Formula; Space group; Case; Theory; Result
Ti₃MoW₂Ge₂Si; #38; -; WC; density of states within about 0.4 eV of the Fermi energy 0.762 states/eV per atom
Cd₄Cu₄As₃P; #107; on the lattice of Mg4Cu4As3P; r2SCAN meta-GGA; density of states within about 0.4 eV of the Fermi energy 0.230 states/eV per atom
Ti₃CuN₂; #194; on the lattice of Ti3ZnN2; GGA-PBEsol; density of states within about 0.4 eV of the Fermi energy 0.649 states/eV per atom
Pd₃Cd; #166; -; HSE12; density of states within about 0.4 eV of the Fermi energy 0.540 states/eV per atom
LaOs2Si2; I4/mmm; on the lattice of TbOs2Si2; GGA-PBEsol; "density of states within about 0.4 eV of the Fermi energy 0.520 states/eV per atom; maximum zone-centre phonon frequency ω_max of the modelled cell 435.9 cm-1"
BaHfSb₂; #12; -; GGA-PBEsol; "density of states within about 0.4 eV of the Fermi energy 0.277 states/eV per atom; maximum zone-centre phonon frequency ω_max of the modelled cell 149.8 cm-1"
niobium diboride; #194; -; r2SCAN meta-GGA; density of states within about 0.4 eV of the Fermi energy 0.119 states/eV per atom
YAg₂Si₂; #69; -; HSEsol; density of states within about 0.4 eV of the Fermi energy 0.176 states/eV per atom
Zr2Fe2Al; C2/m; -; HSE06 hybrid DFT; density of states within about 0.4 eV of the Fermi energy 0.413 states/eV per atom
Ag₂PdSn; #123; -; GGA-PBEsol; "density of states within about 0.4 eV of the Fermi energy 0.392 states/eV per atom; maximum zone-centre phonon frequency ω_max of the modelled cell 182.6 cm-1"
BaRh₂GeAs; #42; -; r2SCAN meta-GGA; density of states within about 0.4 eV of the Fermi energy 0.469 states/eV per atom
Co₂RhNi₃Cd₆; #71; -; LDA (VWN); "density of states within about 0.4 eV of the Fermi energy 1.167 states/eV per atom; largest atomic spin magnetic moment 0.001 μB"
LaCuIn₃; #42; -; GGA-PBEsol; density of states within about 0.4 eV of the Fermi energy 0.340 states/eV per atom
IrRh₂Te₃S₆; #12; -; GGA-PBEsol; "density of states within about 0.4 eV of the Fermi energy 0.322 states/eV per atom; arithmetic mean of the Voigt and Reuss shear moduli 12.13 GPa; Young's modulus E in the Hill approximation 34.63 GPa; maximum zone-centre phonon frequency ω_max of the modelled cell 381.5 cm-1; ν (Hill average) 0.428; aggregate compressional wave velocity V_P 3.852 km s⁻¹"
Ta₃Rh₅; #65; -; TM; density of states within about 0.4 eV of the Fermi energy 0.765 states/eV per atom
In₃Al₄P₄Sb₃; #160; -; DFT-LDA; density of states within about 0.4 eV of the Fermi energy 0.132 states/eV per atom
Mn₂NiPt₉; #164; +2.4% biaxial strain in the (0001) plane; WC; "density of states within about 0.4 eV of the Fermi energy 1.126 states/eV per atom; spin polarisation near the Fermi level 0.55 %; largest atomic spin magnetic moment 3.737 μB"
NbCo₂Ga; #139; -; HSE06 hybrid DFT; "density of states within about 0.4 eV of the Fermi energy 0.301 states/eV per atom; spin polarisation near the Fermi level -22.94 %; largest atomic spin magnetic moment 1.474 μB"
Sc₂PdAg; #71; -; r²SCAN+D3(BJ)-ATM; density of states within about 0.4 eV of the Fermi energy 0.726 states/eV per atom
SrLaAu₂Sn₂; #12; -; GGA-PBEsol; "density of states within about 0.4 eV of the Fermi energy 0.496 states/eV per atom; maximum zone-centre phonon frequency ω_max of the modelled cell 173.0 cm-1"
LaNb₂Ir₂; #69; -; GGA-PBEsol; "density of states within about 0.4 eV of the Fermi energy 0.694 states/eV per atom; maximum zone-centre phonon frequency ω_max of the modelled cell 284.0 cm-1"
YAgCuIn; #44; -; DFT-LDA; density of states within about 0.4 eV of the Fermi energy 0.378 states/eV per atom
La₆As₂Se₃S; #5; -; r²SCAN+D4+SOC; density of states within about 0.4 eV of the Fermi energy 0.478 states/eV per atom
TaRuVN₃; #143; -; vdW-DF-cx; density of states within about 0.4 eV of the Fermi energy 0.571 states/eV per atom